## CNH adsorbate on Cu(111)
optB88-vdW//rev-vdW-DF2 results
remark: the same calculation in rev-vdW-DF2 missed its lab check
energy of formation from CH₄(g), NH₃(g) and H₂(g): 2.63 eV

## CH3O adsorbed on Ir(111)
RPBE//rev-vdW-DF2 results
remark: the same calculation in rev-vdW-DF2 missed its lab check
energy of formation from CH₄(g), H₂O(g) and H₂(g): 1.99 eV

## cyclo[C(CHCH2)CHCHCHCH] adsorbed on Ru(0001)
optB88-vdW//rev-vdW-DF2 results
remark: the same calculation in rev-vdW-DF2 missed its lab check
E_form using CH₄ gas and H₂ gas as references: 4.94 eV

## adsorbed Ta(CH₃)₂ species on the N-terminated (101̄1) facet of ε-phase TaN
optB88-vdW//rev-vdW-DF2 results
remark: the same calculation in rev-vdW-DF2 missed its lab check
formation energy referenced to solid Ta and gas-phase CH₄ and H₂: 0.34 eV

## CCC/δ-Ni₂Si(100) (Ni-terminated, axes b < a < c)
rev-vdW-DF2 results
remark: this method missed its lab check
E_form using CH₄ gas and H₂ gas as references: 6.29 eV

## fluorine interstitial (F_i) in a-InGaZnO₄ quenched at a rate of 270 K/ps, fluoride site in the -1 state, F–cation distances 2.02 Å (Ga) and 2.32 Å (In), E_F at the CB edge, ref. ½F₂
hybrid DFT (HSE06) results
remark: a learned potential made the glass; not checked against measurements; one site in one model
formation energy in charge state -1: -3.00 eV

## interstitial O in non-crystalline In-Zn oxide of metal ratio In:Zn = 5:1, site whose q = 0 relaxed structure is a peroxide, In–O distances 2.16 and 2.24 Å to one O and 2.16 and 2.28 Å to its partner, n-type limit with E_F at the CBM, ½O₂ reservoir
DFT (r2SCAN) results
remark: a learned potential made the glass; not checked against measurements, and a related check on crystals missed; one site in one model; includes a lasting rearrangement of the glass
formation energy in charge state -2: -0.10 eV

## peroxide defect formed by hole self-trapping (charge state +2) in amorphous In-Ga-Zn-O (In:Ga:Zn = 4:2:3), on atoms within a few Å of an O site at the top of the valence band, originally bonded to In at 2.10 Å, In at 2.11 Å, In at 2.17 Å, Zn at 2.34 Å, Fermi level at the conduction band minimum, against the perfect film
DFT (r2SCAN) results
remark: a learned potential made the glass; not checked against measurements, and a related check on crystals missed; one site in one model; the holes would rather be in the valence band
formation energy in charge state +2: 2.71 eV